{"compound": "Si(100)-p(2×2) + 5.1 HCl/nm², adsorbed on the bare buckled-dimer surface", "system": "1.18 nm² cell", "method": "r2SCAN+rVV10", "remark": "a rebuilt layer, which a real surface needn't reach; this method missed its lab check on level shifts", "vacuum-referenced valence-band maximum (VBM) of the slab [eV]": -6.04, "absolute conduction band edge energy of the slab (vacuum scale) [eV]": -4.63}
{"compound": "α-quartz SiO2(0001) with 9.7 geminal silanols per nm²", "system": "etch step (*O)SiF3 + HCl(g) + NH3(g) → *OH + NH3(g) + SiClF3(g) (HCl breaking the last Si-O back bond, with NH3 as the proton's relay; once the site has reacted with 1 HF), 1.44 nm² cell", "method": "r2SCAN+rVV10", "pre-reaction highest occupied energy level of the slab with respect to vacuum [eV]": -8.18, "energy of the lowest unoccupied state of the initial slab, referenced to vacuum [eV]": -1.93, "E_HOMO of the reacted slab (E_vac = 0, any gas product removed) [eV]": -8.13, "lowest unoccupied energy level of the slab relative to vacuum after the reaction step and removal of any gaseous product [eV]": -1.89}
{"compound": "β-Si3N4(0001) with 6.0 NH2 and 6.0 NH per nm²", "system": "reaction N-H* + SiMe3(NHSiMe3) → N-SiMe2(NHSiMe3)* + CH4 (first ligand exchange), 1.50 nm² cell", "method": "r2SCAN+rVV10", "vacuum-aligned highest occupied eigenvalue of the initial slab [eV]": -4.24, "E_LUMO of the slab vs. vacuum (before the step) [eV]": -0.54, "Δμz per cell at the TS relative to the surface before reaction (z along the outward normal) [e Å]": -0.57}